Simulation summary

| Crystal | Case | Functional | Remark | Result |
|---|---|---|---|---|
| amorphous InGaZnO4 | Zn atom (bonded to 5 O at 2.01 to 2.23 Å), defect-free, quenched sample 5 | LAK on r2SCAN geometries | such values missed their lab check; a learned potential made the glass | quadrupole coupling C_Q of ⁶⁷Zn 18.3 MHz |
| amorphous InZnO_x (In/Zn = 1/3) | Zn atom (bonded to 4 O at 1.91 to 2.04 Å), defect-free, quenched sample 4 | r2SCAN | such values missed their lab check; a learned potential made the glass | quadrupole coupling C_Q of ⁶⁷Zn -15.2 MHz; field-gradient asymmetry η 0.70 |
| amorphous InGaZnO_x (In/Ga/Zn molar ratio 1/1/4) | Zn atom (bonded to 5 O; to 4 O without the defect; 2.57 Å from the defect) at interstitial H (charge +1; as a hydroxyl; nearest metals Zn at 2.3 Å, Zn at 2.4 Å, Zn at 2.5 Å, Zn at 2.6 Å and In at 2.7 Å) | LAK on r2SCAN geometries | such values missed their lab check; a learned potential made the glass | quadrupole coupling C_Q of ⁶⁷Zn 20.3 MHz |